First-principles data

crystal, symmetry, system, functional, remark, result, experiment
TiOF, P21/c, -, r²SCAN+rVV10, -, shear elastic modulus 57 GPa; Young's modulus (Y) 153 GPa, -
Cu6Be6Zn, I4/mmm, -, r²SCAN, -, shear elastic modulus 74 GPa; Young's modulus (Y) 191 GPa, -
TiTa2W3Ru3Sn, P4/nmm, -, r²SCAN, -, bulk modulus B_0 257 GPa, -
BeH2, P41212, -, Boltzmann equation in r²SCAN, -, "coherence fraction κ_C/(κ_P + κ_C) at 300 K from r2SCAN BTE calculations 3.59 %; κ_ph anisotropy ratio (max/min, 300 K, r2SCAN-BTE) 1.28; minimum over directions of the lattice thermal conductivity κ_l at 300 K from r2SCAN Boltzmann transport 13.11 W/(m·K); average phonon linewidth-to-frequency ratio at 300 K from the Boltzmann transport equation with r2SCAN 3.39 %; lattice thermal conductivity (κ_xx + κ_yy + κ_zz)/3 at 300 K in r2SCAN 14.3 W/(m·K)", -
Mg3Zr12N16, R-3m, -, r²SCAN, -, formation energy per atom -1.79 eV per atom, -
β-Ta, P42/mnm, -, r²SCAN, -, bulk modulus B_0 205 GPa, "Ta (bcc, Im-3m): bulk modulus 200 GPa"
Y2ZrN3 (1 3 1) surface, C2/m, -, r²SCAN, -, E_vac − E_F 1.68 eV, -
InS, Pbca, -, r²SCAN, -, formation energy per atom -0.70 eV per atom, InS (Pnnm): formation enthalpy -138.1 kJ/mol (298.15 K)
half-Heusler YNiSb, -, -, HSE06, -, computed direct band gap 1.50 eV, -
Bi4MoTeO12, P21, -, HSE06, -, computed bandgap energy 2.96 eV, -
ScTi2VB8, Fmmm, -, PBEsol, -, "phonon contribution to the resistivity at T = 300 K along the best-conducting axis 8.47 micro-ohm cm; ρ_max/ρ_min over crystal directions 1.15; resistivity due to phonon scattering at 77 K, calculated with Ziman's formula 0.31 micro-ohm cm; phonon-limited TCR at 300 K 0.527 % per K; Drude relaxation time at 300 K 50.5 fs; ħω_p (PBEsol) 3.25 eV", -
LaTiN2, Pnma, -, PBEsol, -, shear elastic modulus 101 GPa; Young's modulus (Y) 254 GPa, -
zinc-blende InP, F-43m, (110) surface, r²SCAN+rVV10, -, E_vac − E_VBM 5.41 eV, "ionisation energy 5.69 eV (zincblende, (110) face, 300 K, photoemission)"
K2Cu3Se3, C2/m, -, r²SCAN+rVV10, -, mass density 4.62 g/cc; E_compound − E_competing phases 27 meV atom⁻¹; cohesive energy E_c 3.49 eV per atom; DOS at E_F 0.40 per eV per atom, -
(C2H6)(CH4)(HCl)2(PBrF2), P1, (-1 1 1) surface plane, r²SCAN+rVV10, perhaps lowered by a distortion, γ_surf 0.09 J/m2, -
3R-AgScO2, -, -, r²SCAN, -, mass density 5.57 g/cc; E_compound − E_competing phases -32 meV atom⁻¹; cohesive energy E_c 5.64 eV per atom, -
W7Se6S8, P-62c, -, r²SCAN+rVV10, -, bulk modulus B_0 51 GPa, -
Hg2Ga4GeSiP8, Pm, -, HSE06, -, formation energy per atom -0.29 eV per atom, -
GdB3O6, C2/m, -, "r²SCAN, with HSE06's ε∞", -, highest zone-centre vibrational frequency including the LO shift 1555 cm^-1, -
Sr3Pd2O5, Immm, -, r²SCAN+rVV10, -, average volume per atom 14.5 A^3/atom, -
ordered Sn0.5Ge0.5S (0 1 0) surface, Pmn21, -, r²SCAN+rVV10, -, γ_surf 0.27 J/m2, -
BaSnP2S6, P21, -, r²SCAN, -, formation energy per atom -0.89 eV per atom, -
ThCr2Si2-type BaPd2As2, I4/mmm, -, LDA, -, mass density 8.30 g/cc; E_compound − E_competing phases 32 meV atom⁻¹; DOS at E_F 0.42 per eV per atom, -
B2CN2, Pmn21, -, "r²SCAN with the gap of HSE06, with independent particles", -, largest principal value of the long-wavelength refractive index n_∞ 2.13; Wemple–DiDomenico oscillator energy 13.4 eV, -